Simulation summary

RPBE//rev-vdW-DF2 gives an adlayer of atomic B on Cu(111) (0.9 nm² cell) an adsorbate formation energy averaged over the layer, 1.1 nm⁻², with chemical potentials set by BH3(g) and H2(g) of 1.16 eV and an adsorbate formation energy averaged over the layer, 23.3 nm⁻², with chemical potentials set by BH3(g) and H2(g) of -0.54 eV. ωB97M-V//ωB97X-D3(BJ) predicts that the gas-phase reaction Mo(CO)5 + Si(OH)(CH3)(OSiH3)2 → MoH(OSi(CH3)(OSiH3)2)(CO)5 (second reactant: a molecular model of a silanol beside a methyl; surface modeled: a low-k organosilicate) (remark: not checked against measurements) has an activation enthalpy ΔH‡ at 298 K for the singlet pathway from isolated reactants of 62.8 kJ/mol. HSE06 on r2SCAN geometries predicts that an In atom (bonded to 5 O; 3.46 Å from the defect) at an O vacancy holding one H (charge -1; as H on metal; the missing O was bonded to 1 In, 1 Ga and 1 Zn; nearest metals In at 1.6 Å, Ga at 1.7 Å, Zn at 2.5 Å, Zn at 2.7 Å and Ga at 3.7 Å) in InGaZnO4 in the amorphous phase (remark: such values missed their lab check, which had only other elements; a learned potential made the glass; metals trap two of the electrons, and in HSE06 such forms are almost never as stable as charge +1) has a C_Q(¹¹⁵In) of 203 MHz. one-shot HSE06 on r2SCAN+rVV10 orbitals and geometries gives an unsupported (001) slab of rutile TiO2 (space group P42/mnm) containing 10 cation layers (2×2 slab model with a 84 Å² cross section, 4 H2O added to each of its two faces) (remark: this method missed its lab check; sensitive to the arrangement of H; the k-mesh can miss a band edge) a mean bulk-based ionization potential (IP) of the top and bottom surfaces of 7.27 eV. r2SCAN+rVV10//rev-vdW-DF2 predicts that cyclo[CH(SiCl)CHCHCHCH] adsorbate on the Si-terminated (10-12) surface of TaSi2 (remark: the same calculation in rev-vdW-DF2 missed its lab check) has a formation energy referenced to gas-phase HCl, SiH4, CH4 and H2 of 4.34 eV. r2SCAN+rVV10 gives a Si atom (bonded to O and 3 C) of intact adsorbed SiMe3(OMe) on am-Al2O3 with a surface OH concentration of 7.2 per nm² (coverage 0.90 × 10¹⁴ cm⁻²) (remark: one small patch, and a learned potential made the glass; the surface is metastable, as it has a lower form) a Si–O bond length of 1.73 angstrom, a Si-C bond length (min) of 1.85 angstrom, a max. Si-C bond distance of 1.87 angstrom and a z coordinate relative to the highest non-hydrogen atom of the slab without adsorbate of 1.4 angstrom. transition-state theory on RPBE//r2SCAN+rVV10 gives the reaction SiH2Cl2(g) → SiH2Cl* + Cl* (dissociative adsorption; SiH2Cl goes to the As atom and Cl to the Si atom) at the two atoms of one dimer (bare Si and bare As) on otherwise hydrogen-terminated Si(001) 2x1 surface (periodic surface cell, 2.36 nm²) (remark: r2SCAN+rVV10 missed its lab check on barriers; a barrierless path may exist; a lower path may exist) a log10 r (r in s⁻¹ per free site), from the gas phase at 1 Torr and 400 °C of -8.1, a log10 r (r in s⁻¹ per free site), from the gas phase at 1 Torr and 600 °C of -5.8, a log10 r (r in s⁻¹ per free site), from the gas phase at 1 Torr and 800 °C of -4.4 and a log10 r (r in s⁻¹ per free site), from the gas phase at 1 Torr and 1000 °C of -3.4. r2SCAN on r2SCAN+rVV10 geometries gives a Si atom (in ClH3NSi; bonded to H, N and Cl, and to N of the surface) of the adsorbed product of the step N-SiHCl2* + NH3 → N-SiHCl(NH2)* + HCl (earlier: SiHCl3 binds at N-H and loses Cl as HCl) on β-Si3N4(0001) (6.0 NH2/nm², 6.0 NH/nm²) (coverage 0.67 × 10¹⁴ cm⁻²) (remark: the product may have lower forms) a ground-state Bader charge of Si of 2.94 e, a q_Bader(Si) with the core hole (hole charge included) of 2.60 e and an adsorbate Bader electron gain in the core-hole state (overstates charge transfer) of 0.35. r2SCAN meta-GGA gives an O atom (bonded to 2 In, 1 Ga and 1 Zn; 3.81 Å from the defect) at an O vacancy holding one H (charge +1; as H on metal; the missing O was bonded to 1 In, 1 Ga and 2 Zn; nearest metals Ga at 1.8 Å, Zn at 2.0 Å, Zn at 2.4 Å, In at 2.6 Å and Zn at 3.5 Å) in a-InGaZnO (In:Ga:Zn = 2:1:3) (remark: not checked against measurements; a learned potential made the glass; without the cell's charged background, about 0.2 eV higher per unit of positive charge; with the core hole its sign may differ) an O 1s BE shift (initial state only) vs. mean O BE of the defect-free film of 0.85 eV and an O 1s binding energy shift in the initial-state approximation, relative to the same atom without the defect of 0.07 eV. r2SCAN meta-GGA gives Sr-Si co-doped wurtzite AlN with 12.5% Sr and 12.5% Si on the cation sites (zero external stress, random alloy modelled by one Al36Sr6Si6N48 SQS, no domain walls) (remark: the same calculation in r2SCAN+rVV10 missed its lab check) a piezoelectric strain coefficient d33 of 4.3 pm/V, a piezoelectric strain coefficient d31 of -1.9 pm/V, a piezoelectric strain coefficient d15 of -3.8 pm/V and a clamped-film piezoelectric coefficient d33,f along c of 3.13 pm/V. ωB97M-V//ωB97X-D3(BJ) predicts that gaseous InMe3(NMe3) (name: trimethyl(trimethylamine)indium) (remark: not checked against measurements) has a vertical ionization energy of 8.42 eV and an adiabatic ionization potential of 7.40 eV. DFT (PBEsol) gives Pca2₁ Hf0.5Zr0.5O2 with 6.25% Ge on the cation sites ((111)-oriented film at 0% epitaxial strain, biaxial, one Hf15Zr15Ge2O64 special quasirandom structure, uniform switching through the Pbcm phase, oxygen ions passing through the cation planes) (remark: not checked against measurements) a ferroelectric switching barrier of 162.9 meV per formula unit, a ΔE(reversed − initial), same dopant site occupancy of 0.5 meV per formula unit and a ½ΔP on switching, c-axis component of 76.1 μC/cm².